Compound, Space group, Case, Theory, Result
ZrSnSe4, "Imm2, #44", at 300 K, r2SCAN+rVV10, "lattice contribution to the thermal conductivity 3.1 W/m·K; lattice thermal conductivity κ_pure of isotopically pure material 3.1 W/m·K; lattice thermal conductivity at a grain size of 100 nm 2.1 W/m·K; lattice thermal diffusivity 2.1 mm²/s; volumetric heat capacity at constant volume 1.50 MJ/(m³ K); anharmonic linewidth/frequency (heat-capacity-weighted, %) 3.2"
PtSnS4, "C2/m, #12", at 600 K, r2SCAN+rVV10, "lattice contribution to the thermal conductivity 13 W/m·K; lattice thermal conductivity κ_pure of isotopically pure material 13 W/m·K; lattice thermal conductivity at a grain size of 100 nm 7.6 W/m·K; lattice thermal diffusivity 6.7 mm²/s; volumetric heat capacity at constant volume 1.92 MJ/(m³ K); anharmonic linewidth/frequency (heat-capacity-weighted, %) 1.5"
Sr6YCr(BO3)6, "R-3, #148", at 300 K, r2SCAN+U, lattice thermal conductivity along the a axis 2.1 W/m·K; lattice thermal conductivity along the b axis 2.1 W/m·K; LTC along the c-axis 2.5 W/m·K
V3As2O9, "P4bm, #100", at 300 K, r2SCAN+U+rVV10, "lattice contribution to the thermal conductivity 7.2 W/m·K; lattice thermal conductivity κ_pure of isotopically pure material 7.2 W/m·K; lattice thermal conductivity at a grain size of 100 nm 4.2 W/m·K; lattice thermal diffusivity 2.9 mm²/s; volumetric heat capacity at constant volume 2.47 MJ/(m³ K); anharmonic linewidth/frequency (heat-capacity-weighted, %) 1.4"